First-principles data

## Al4PAs3 [P3m1]
PBEsol results
polycrystalline shear wave velocity: 3.409 km s⁻¹
Debye temperature derived from elastic moduli: 402.1 K

## rhombohedral Ta3V3RhNi [R3, #146]
HSE06 results
polycrystalline shear wave velocity: 2.923 km s⁻¹
Debye temperature derived from elastic moduli: 396.7 K

## rhombohedral NbCo2Ni [R-3m, #166]
PBEsol results
polycrystalline shear wave velocity: 3.554 km s⁻¹
Debye temperature derived from elastic moduli: 520.5 K

## orthorhombic LaCeCoNiN [Imma, #74]
SevenNet-l3i5 (machine-learned potential) results
polycrystalline shear wave velocity: 2.000 km s⁻¹
Debye temperature derived from elastic moduli: 255.0 K

## orthorhombic Ni2Co3Cu3Al8 [Amm2, #38]
MACE-MPA-0 (machine-learned potential) results
polycrystalline shear wave velocity: 3.357 km s⁻¹
Debye temperature derived from elastic moduli: 486.1 K

## cubic Y3NpH8 [Pm-3m, #221]
MACE-MPA-0 (machine-learned potential) results
remark: not the ground state
polycrystalline shear wave velocity: 2.968 km s⁻¹
Debye temperature derived from elastic moduli: 428.4 K

## monoclinic Fe5Ni3Ir3Ga [C2, #5]
PET-OMat-S (machine-learned potential) results
polycrystalline shear wave velocity: 2.812 km s⁻¹
Debye temperature derived from elastic moduli: 404.3 K

## orthorhombic BaCaCdAs2 [Cmc21, #36]
PBEsol results
polycrystalline shear wave velocity: 2.334 km s⁻¹
Debye temperature derived from elastic moduli: 255.6 K